First-principles data

Task: estimate the transition-state theory on rev-vdW-DF2//r²SCAN+rVV10 result for (cyclopentadienyl)tris(dimethylamido)hafnium adsorbed on a full inhibitor layer of bis(dimethylamino)dimethylsilane (bound by SiMe2(NMe2)2 + H* → SiC4H12N* + C2H7N; 1.7 per nm²) on amorphous HfO2 with 6.7 OH per nm² (1.19 nm² cell, gas at 10 Pa) (remark: not checked against measurements; one patch of a glass that a learned potential made; with estimated vibrations).
Answer: log10 of the equilibrium fractional coverage by the intact molecule, ignoring reactions (250 °C) -10.3

Task: estimate the transition-state theory on optB88-vdW//r²SCAN+rVV10 result for NH3 adsorbed on a full inhibitor layer of acetylacetone (enol) (bound by Hacac → C5H7O2* + ½ H2; 2.7 per nm²) on pristine Cu(111) (lateral cell area 1.48 nm², under 10 Pa of gas) (remark: r2SCAN+rVV10 missed its lab check on layers' densities and losses; includes a rearrangement of the surface).
Answer: log10 of the equilibrium fractional coverage by the intact molecule, ignoring reactions (250 °C) -7.4

Task: estimate the transition-state theory on HSE06-D3(BJ)//r²SCAN+rVV10 result for Mo(CO)6 adsorbed on a full inhibitor layer of (dimethylamino)trimethylsilane (bound by SiMe3(NMe2) + H* → SiC3H9* + C2H7N; 2.7 per nm²), less one molecule per cell, on amorphous Al2O3 with 7.2 OH per nm² (1.11 nm² cell, gas at 10 Pa) (remark: not checked against measurements; one patch of a glass that a learned potential made; the slab has a lower form; with estimated vibrations).
Answer: log10 of the equilibrium fractional coverage by the intact molecule, ignoring reactions (250 °C) -6.2

Task: estimate the transition-state theory on r²SCAN+rVV10 result for Mo(C6H6)2 adsorbed on a full inhibitor layer of butanethiol (bound by BuSH → C4H9S* + ½ H2; 5.6 per nm²), less one molecule per cell, on bare TiN(100) surface (lateral cell area 1.78 nm², under 10 Pa of gas) (remark: not checked against measurements; a structure isn't fully relaxed; the reference layer relaxed to a lower form; with estimated vibrations).
Answer: log10 of the equilibrium fractional coverage by the intact molecule, ignoring reactions (250 °C) -7.6

Task: estimate the transition-state theory on rev-vdW-DF2//r²SCAN+rVV10 result for RuO4 adsorbed on pristine Pt(111) (lateral cell area 1.07 nm², under 10 Pa of gas) (remark: this method missed its lab check on desorption; a structure isn't fully relaxed; its electronic state is in doubt).
Answer: log10 of the equilibrium fractional coverage by the intact molecule, ignoring reactions (250 °C) 0.0

Q: What does transition-state theory on optB88-vdW//r²SCAN+rVV10 give for tricarbonyl(trimethylenemethane)ruthenium adsorbed on a full inhibitor layer of butanethiol (bound by BuSH → C4H9* + S* + ½ H2; 2.7 per nm²) on pristine W(110) (lateral cell area 1.48 nm², under 10 Pa of gas) (remark: not checked against measurements; with estimated vibrations)?
A: The log10 of the equilibrium fractional coverage by the intact molecule, ignoring reactions (250 °C) is -7.4.

Task: estimate the transition-state theory on HSE06-D3(BJ)//r²SCAN+rVV10 result for tris(dimethylamino)silane adsorbed on methylated a-SiO2 slab modeling SiOCH, bearing 2.8 Si-CH3 groups and 1.4 OH groups per nm² (lateral cell area 1.45 nm², under 10 Pa of gas) (remark: not checked against measurements; one patch of a glass that a learned potential made; the slab may have a lower form).
Answer: log10 of the equilibrium fractional coverage by the intact molecule, ignoring reactions (250 °C) -6.4

Task: estimate the transition-state theory on r²SCAN+rVV10 result for MoCl5 adsorbed on a full inhibitor layer of butylphosphonic acid (bound by BuPO3H2 → PC4H10O3* + ½ H2; 5.9 per nm²) on pristine Mo(110) (lateral cell area 1.54 nm², under 10 Pa of gas) (remark: not checked against measurements; each molecule is taken to wait as the bound ion; the adsorbed precursor is ionized, so this holds only at about one per cell; with estimated vibrations).
Answer: log10 of the equilibrium fractional coverage by the intact molecule, ignoring reactions (400 °C) -1.5

Q: What does transition-state theory on HSE06-D3(BJ)//r²SCAN+rVV10 give for bis(ethylcyclopentadienyl)ruthenium adsorbed on a full inhibitor layer of 1,2,4-triazole (bound by triazole + NH2* → C2H2N3* + NH3; 3.4 per nm²), less one molecule per cell, on amorphous Si3N4 surface with 4.3 NH2 nm⁻² and 4.3 NH nm⁻² (lateral cell area 1.16 nm², under 10 Pa of gas) (remark: not checked against measurements; one patch of a glass that a learned potential made; the slab has a lower form; with estimated vibrations)?
A: The log10 of the equilibrium fractional coverage by the intact molecule, ignoring reactions (250 °C) is -4.3.

Task: estimate the transition-state theory on optB88-vdW//r²SCAN+rVV10 result for tetrakis(dimethylamido)hafnium adsorbed on a full inhibitor layer of ethanol (bound by EtOH + OH* → C2H5O* + H2O; 4.5 per nm²), less one molecule per cell, on hydroxylated monoclinic ZrO2(-111) with 4.5 bridging OH nm⁻² (lateral cell area 1.33 nm², under 10 Pa of gas) (remark: not checked against measurements; with estimated vibrations).
Answer: log10 of the equilibrium fractional coverage by the intact molecule, ignoring reactions (250 °C) -6.8

Task: estimate the transition-state theory on r²SCAN+rVV10 result for HfCl4 adsorbed on a full inhibitor layer of 1,3-dimethylimidazol-2-ylidene (bound by IMe → C5H7N2* + ½ H2; 3.8 per nm²) on pristine Ru(0001) (lateral cell area 1.57 nm², under 10 Pa of gas) (remark: not checked against measurements; with estimated vibrations).
Answer: log10 of the equilibrium fractional coverage by the intact molecule, ignoring reactions (250 °C) -8.5

Q: What does transition-state theory on HSE06-D3(BJ)//r²SCAN+rVV10 give for MoOF4 adsorbed on amorphous MoO3 with an OH density of 4.1 nm⁻², as a model of native Mo oxide (lateral cell area 1.46 nm², under 10 Pa of gas) (remark: not checked against measurements; one patch of a glass that a learned potential made)?
A: The log10 of the equilibrium fractional coverage by the intact molecule, ignoring reactions (250 °C) is -5.5.

Q: What does transition-state theory on r²SCAN+rVV10 give for (cyclopentadienyl)trimethoxohafnium adsorbed on pristine Co(0001) (lateral cell area 0.84 nm², under 10 Pa of gas) (remark: crowded by its periodic images)?
A: The log10 of the equilibrium fractional coverage by the intact molecule, ignoring reactions (250 °C) is 0.0.

Task: estimate the transition-state theory on HSE06-D3(BJ)//r²SCAN+rVV10 result for HfCl4 adsorbed on Si(100)-(2×1), with one Cl on each dimer atom (1.18 nm² cell, gas at 10 Pa) (remark: not checked against measurements).
Answer: log10 of the equilibrium fractional coverage by the intact molecule, ignoring reactions (250 °C) -8.8

Q: What does transition-state theory on r²SCAN+rVV10 give for tricarbonyl(trimethylenemethane)ruthenium adsorbed on a full inhibitor layer of acetic acid (bound by AcOH + OH* → C2H3O2* + H2O; 3.9 per nm²), less one molecule per cell, on amorphous Ta2O5 surface with an OH density of 4.7 nm⁻² (lateral cell area 1.27 nm², under 10 Pa of gas) (remark: not checked against measurements; one patch of a glass that a learned potential made; the slab has a lower form; with estimated vibrations)?
A: The log10 of the equilibrium fractional coverage by the intact molecule, ignoring reactions (250 °C) is -3.3.